Simulation summary

With r²SCAN, we obtain for B on Mg's site next to F on O's site in MgO (Fm-3m) (charge +2, Cs symmetry, local vibrational mode: the 4th highest of 4) (remark: its lab check passed, but had no case like this) a ¹¹B→¹⁰B isotope shift of the harmonic frequency for the defect's B atom of 21.7 cm^-1.

With r²SCAN, we obtain for an O atom (bonded to 1 In and 3 Zn; 2.73 Å from the defect) at interstitial H (charge -1; as H on metal; nearest metals Zn at 1.9 Å, In at 1.9 Å, Zn at 1.9 Å, Zn at 3.2 Å and Zn at 3.2 Å) in amorphous In-Zn oxide (In:Zn = 1:2) (remark: not checked against measurements; a learned potential made the glass; usually not the lowest form at this charge; includes a lasting rearrangement of the glass; without the cell's charged background, about 0.2 eV higher per unit of positive charge; with the core hole its sign may differ) an initial-state oxygen 1s core-electron binding energy minus its mean value in the film without defects of -0.09 eV and an initial-state O 1s core-level binding energy shift relative to the same atom in the defect-free structure of 0.09 eV.

With r²SCAN, we obtain for Hf diffusion along the Σ11 (113)[1-10] symmetric tilt grain boundary in fcc Rh (remark: this method missed its lab check) an E_m(Hf_Rh–V_Rh) along [11̄0] of 1.45 eV and an E_m(Hf_Rh–V_Rh) along [332̄] of 2.26 eV.

Calculations on the ligand transfer F* + SiBr4 → Br* + SiFBr3, which hands Br to a top Hf atom (originally bonded to 5 F and 3 O) on fluorinated (1̄11)-oriented slab of monoclinic HfO₂ with 18.3 × 10¹⁴ fluorine atoms per cm² (surface unit cell of 1.31 nm²) with ωB97M-V//r2SCAN+rVV10 (remark: r2SCAN+rVV10 missed its lab check on barriers; a higher saddle may lie on the way; a lower path may exist; the product has a lower form; the starting site has a lower form; the surface is metastable, as it has a lower form) yield an overall activation barrier including product desorption (maximum energy increase from any state to a subsequent one) of 1.60 eV.

Calculations on an ordered monolayer of the thiol C11H25NS (R-SH → RS* + ½ H2, R = 11-aminoundecyl) on clean NiAl(110) surface (coverage 3.46 molecules nm⁻², 2 per surface cell) with rev-vdW-DF2 (remark: this kind of calculation missed its lab check; such changes were mostly too negative) yield a work function change upon coating of -1.81 eV.

With r²SCAN, we obtain for an O atom (bonded to 1 In, 1 Ga and 1 Zn; 3.82 Å from the defect) at interstitial H (charge +1; as a hydroxyl; nearest metals Ga at 2.4 Å, In at 2.7 Å, Ga at 3.0 Å, Zn at 3.1 Å and Ga at 3.4 Å) in In-Ga-Zn oxide (amorphous, 1:4:1 metal atomic ratio) (remark: not checked against measurements; a learned potential made the glass; without the cell's charged background, about 0.2 eV higher per unit of positive charge; with the core hole its sign may differ) an initial-state oxygen 1s core-electron binding energy minus its mean value in the film without defects of -0.25 eV and an initial-state O 1s core-level binding energy shift relative to the same atom in the defect-free structure of 0.27 eV.

Calculations on the reaction H₂* + I* → HI* + H* on Si-terminated HfSi(210) (axes b < c < a) with optB88-vdW//rev-vdW-DF2 (remark: the same calculation in rev-vdW-DF2 missed its lab check) yield an activation barrier from reactants adsorbed at infinite separation of 1.50 eV.

With binary-encounter-Bethe (BEB) theory on G0W0 levels//ωB97X-D3(BJ), we obtain for gaseous AlF3(SMe2) (name: (dimethyl sulfide)trifluoroaluminium) (remark: not checked against measurements) a total electron impact ionisation cross-section at 12 eV of 0.0628 Å², a total electron impact ionisation cross-section at 15 eV of 0.626 Å², a total electron impact ionisation cross-section at 20 eV of 3.49 Å², a total electron impact ionisation cross-section at 30 eV of 8.40 Å², a total electron impact ionisation cross-section at 50 eV of 13.0 Å² and a total electron impact ionisation cross-section at 70 eV of 14.4 Å².

With r²SCAN, we obtain for an O atom (bonded to 3 In and 1 Zn; 3.86 Å from the defect) at an O vacancy holding two H (charge 0; as two H on metals; the missing O was bonded to 4 In; nearest metals In at 1.7 Å, In at 2.4 Å, In at 2.4 Å, In at 2.8 Å and Zn at 3.7 Å) in amorphous ternary oxide containing indium and zinc in a mole ratio of 2 to 1 (remark: not checked against measurements; a learned potential made the glass; includes a lasting rearrangement of the glass; with the core hole its sign may differ) an initial-state oxygen 1s core-electron binding energy minus its mean value in the film without defects of 0.47 eV and an initial-state O 1s core-level binding energy shift relative to the same atom in the defect-free structure of -0.03 eV.

Calculations on gaseous VBr2 (name: vanadium dibromide) with binary-encounter-Bethe (BEB) theory on Hartree-Fock orbitals with an ωB97M-V threshold (remark: not checked against measurements) yield a total electron impact ionisation cross-section at 10 eV of 0.0379 Å², a total electron impact ionisation cross-section at 12 eV of 0.477 Å², a total electron impact ionisation cross-section at 15 eV of 2.58 Å², a total electron impact ionisation cross-section at 20 eV of 5.57 Å², a total electron impact ionisation cross-section at 30 eV of 8.90 Å² and a total electron impact ionisation cross-section at 50 eV of 11.1 Å².

With RPBE//r2SCAN+rVV10, we obtain for the etch step (*Ge)(*Si)(*SiF)GeF + F(g) → (*Ge)(*Si)GeF2 + *SiF• (F• breaking the Ge-Si dimer bond, from the Ge side) on Si₀.₅Ge₀.₅(100) 2×1 with a single F bonded to each dimer atom (at a site where one Ge atom starts bonded to F at 1.74, Si at 2.40, Si at 2.47, Ge at 2.44 Å, 1.22 nm² cell) (remark: r2SCAN+rVV10 missed its lab check on barriers; a barrierless path may exist; a lower path may exist; any barrier to the etchant's arrival is left out; its electronic state is in doubt; one random arrangement of the alloy; semilocal DFT tends to lower or remove radicals' barriers; the saddle covers only a later part of the step; the saddle covers only part of the step) a transition-state energy relative to the final state, E_TS − E_FS of 0.30 eV.

Calculations on the S_O defect in ordered Hf₀.₅Zr₀.₅O₂ (Pc) (polar orthorhombic phase, Hf and Zr in alternate (001) planes, charge +3, spin 1/2, on the O site with 2 Hf and 1 Zr at a mean 2.11 Å, about C1 symmetry, nucleus: O with 1 S at 2.06 Å, 2 Hf at 2.21 to 2.35 Å and 2 Zr at 2.30 to 2.37 Å, 2.06 Å from the atom with the most spin) with r2SCAN on HSE06 geometries (remark: this charge is never the stable one) yield an oxygen-17 quadrupole coupling constant (QCC) of -5.37 MHz and a spin density integrated over the atom's Voronoi cell of 0.287 electrons.

Calculations on an ordered monolayer of the phosphonic acid C8H19O3P (R-PO(OH)2 → RPO3H* + H*, R = octyl, H* on a surface anion) on clean GaN(101̄0) surface with rev-vdW-DF2 (remark: this kind of calculation missed its lab check; at one density or more, protons moved, so the layer isn't quite the equation's product) yield an energetically most favorable coverage on a per-molecule basis (out of 2.43, 3.04 and 4.06) of 3.04 molecules/nm².

Calculations on one impact of a neutral 15 eV Ar atom on bare a-InGaZnO₄ (normally incident, offset 0.1 Å from the centre of the widest interatomic gap at the top, straight-line path 1.13 Å from the O 1.8 Å below the top and 1.83 Å from the Zn 2.4 Å below the top, T_s = 0 K) with r²SCAN (remark: not checked against measurements; one trajectory, not a mean; a learned potential made the glass) yield an E(relaxed slab) + E(departed species at rest) − E(initial slab) − E(free projectile) of 1.84 eV.

Calculations on an O vacancy in the interfacial region of orthorhombic Hf₀.₅Zr₀.₅O₂(100) on amorphous Al₂O₃ (0.0 Å into the amorphous Al2O3 from interface 1, total charge +2, reaction: H in the O vacancy + H on a nearby anion → the vacancy + H2) with HSE06 + transition-state theory with a kT/h prefactor (remark: one path at one site in one model; not checked against measurements) yield a log10(k_f/s⁻¹) with zero-point energy correction at 125 °C of 0.0 and a log10(k_f/s⁻¹) with zero-point energy correction at 400 °C of 5.5.

With rev-vdW-DF2, we obtain for the band of the rock of CH3 bonded to Al and Mo (the higher in wavenumber of 2 such; one mode per cell) at the reacting site after the step AlHMe2 → AlMe2* + H* on pristine Mo(110) slab (1.1 nm² supercell) (remark: such values missed their lab check in r2SCAN+rVV10; the product may have lower forms) an ω_harm of 627 cm^-1.

Calculations on an O vacancy holding one H in amorphous In-Sn oxide (In:Sn = 1:1) (5 sampled sites that can trap electrons, Fermi level at the conduction band minimum) with r²SCAN (remark: a learned potential made the glass; not checked against measurements) yield a percentage of sites with q = +1 as the lowest-energy charge state of 100 %.

Calculations on the (Si_Zr + Si_Zr) complex in m-zirconium(IV) oxide (charge +1, spin 1/2, about C1 symmetry, nucleus: Zr with 7 O at 2.04 to 2.37 Å, 2.16 Å from the atom with the most spin) with r2SCAN on HSE06 geometries yield an e²qQ/h (⁹¹Zr) of 29.4 MHz and a spin density integrated over the atom's Voronoi cell of -0.006 electrons.

Calculations on a (110)-cut slab of alpha-PbO₂-type SnO₂ (Pbcn) with 4 cationic layers and vacuum on both sides (2 adsorbed HF per face per 39 Å² surface unit cell, indices based on a 4.7 × 5.7 × 5.2 Å unit cell) with r2SCAN+rVV10 (remark: not checked against measurements; sensitive to the arrangement of H) yield a vacuum-level difference ΔE_vac between the two sides (absolute value) of 0.00 eV and an ionization potential change ΔI compared with the bare slab (bulk valence band top to vacuum level, both faces averaged) of 1.01 eV.

With ωB97M-V/SMD//B3LYP-D4, we obtain for the etch reaction of GeH(GeH₃)₂-GeH₃ with NH₄⁺/HF₂⁻ (germanium cluster model, Ge-Ge bond breaking, aqueous) (direct reaction with 1 M pre-associated etchant without forming an adduct, 3 extra explicit solvent waters) (remark: this method missed its lab check; no saddle was found, so a constrained structure stands in for it) a free energy of activation for step 1 (Ge-Ge bond rupture with Ge-F bond formation) relative to the separate reactants at 25 °C of 156.6 kJ mol⁻¹.

Calculations on a supported Zn_5 cluster on a graphene sheet (lowest-energy structure found, unreacted with the surface) with r2SCAN+rVV10 (remark: this method missed its lab check; a larger cell may hold a lower, longer shape) yield an energy released per atom when isolated adatoms aggregate into the cluster (positive if exothermic) of 0.32 eV, an adatom detachment energy (one atom, final state an isolated adatom) of 0.32 eV, a formation energy per atom relative to the bulk metal of 1.22 eV, an energy released per atom on forming the adsorbed cluster from free gas-phase atoms (positive if exothermic) of 0.47 eV and an energy to split into supported clusters of 3 and 2 atoms of 1.00 eV.

With r2SCAN+rVV10//rev-vdW-DF2, we obtain for SiH₄ adsorbed on the (100) face of CoSi terminated by both cobalt and silicon and already bearing 13.7 silicon adatoms per square nanometer (1.17 nm² surface supercell) (remark: the same calculation in rev-vdW-DF2 missed its lab check on clean surfaces; it may split as it lands; the slab's lower magnetic state isn't used; it binds differently on the clean surface) an adsorption energy difference from the bare surface (positive if weaker) of 1.06 eV.

Calculations on the reaction O-H* + B(OMe)3 → O-B(OMe)2* + MeOH (first ligand exchange) on SiO₂(101) (α-cristobalite, 4.9 single silanols/nm²) (1.63 nm² surface cell) with r2SCAN+rVV10 yield a d(B–O) of the new bond in the product of 1.36 Å.

With ωB97M-V/SMD//B3LYP-D4, we obtain for the aqueous-phase process H₃PO₄ + Al(OH)₂(NH₂)(H₂O) → NH₃ + P(O)(OH)₂(OAl(OH)₂(H₂O)) (purely implicit solvation in pure water, undissociated molecules at 1 M) (remark: checked against only a few measurements) a free-energy change ΔG from reactants to products at 25 °C of -12.4 kJ mol⁻¹ and an electronic reaction energy ΔE of -22.2 kJ mol⁻¹.